Computed values

lithium tetracyanoborate [P-43m, cubic], Ge(B), 1 in every 4 substituted by DFT (r2SCAN) => net μ_spin per cell 1 μ_B, maximum local spin moment 0.044 μ_B
BaSrBiAt [R3m], neutral Sr vacancy, 28-atom cell by BEEF-vdW => net μ_spin per cell 2 μ_B, maximum local spin moment 0.210 μ_B
GaAl7P4As4 [P1, triclinic], V(P) (q = 0) (site 4 of 4), simulation box of 32 atoms by DFT (r2SCAN) (remark: doubtful) => net μ_spin per cell 0.333 μ_B, maximum local spin moment 0.046 μ_B
X1-gadolinium oxyorthosilicate, As(Si), 1 in every 4 substituted by DFT (r2SCAN) => net μ_spin per cell 57 μ_B, maximum local spin moment 6.944 μ_B
wurtsalt ZnZrN2, Si(N) (6-fold site), 1 in every 18 substituted by r²SCAN+D3(BJ) => net μ_spin per cell 1 μ_B, maximum local spin moment 0.268 μ_B
Pd5AuCu2 [I4/mmm, tetragonal], Ni(Cu), 1 in every 8 substituted by DFT (r2SCAN) (remark: doubtful) => net μ_spin per cell 2.105 μ_B
BaSi2TeO8 [C2/m, monoclinic], Bi(Si), 1 in every 6 substituted by PBEsol+D3(BJ) => net μ_spin per cell 1 μ_B
delafossite ScCuO2 [R-3m], As substituting for Cu, 1 in 7 by Hartree-Fock => net μ_spin per cell 2 μ_B